Computed values

According to r2SCAN meta-GGA, ZrTiZn4 (F-43m) has a magnetization M of 0.42 μB/atom.

According to HSE06 hybrid DFT, Cu2Mg4V2O11 (C2/m) has a magnetization M of 0.00 μB/atom.